bare W(110) vs. amorphous Si3N4 (4.3 nm⁻² NH2, 4.3 nm⁻² NH), initial uptake of Mo(CO)6 after the inhibitor benzaldehyde (100 Pa; a layer with a one-molecule gap in each cell wherever it stays), precursor partial pressure 10 Pa / transition-state theory on optB88-vdW//r2SCAN+rVV10 (no better than guessing on published processes) (remark: r2SCAN+rVV10 missed its lab check on sticking probabilities; first steps on ideal surfaces, not a film's selectivity; one patch of a glass that a learned potential made; the slab has a lower form; this approach missed its lab check on selectivity; uptake on W(110) may be too high) / log10(R_W(110)/R_Si3N4) for uptake at 150 °C: 10.4 / log10(R_W(110)/R_Si3N4) for uptake at 250 °C: 9.2 / log10(R_W(110)/R_Si3N4) for uptake at 350 °C: 8.4